A (1 1 0) slab of CdClO$_2$Sb (P2$_1$/m, no. 11) (6.6 Å thick) was studied in DFT (PBEsol), where its IP equals 6.5 eV.
A (11$\bar{2}$0) slab of Al$_2$In$_2$N$_3$P (P3m1, no. 156) (8.5 Å thick) was studied in TM, where its IP equals 4.6 eV.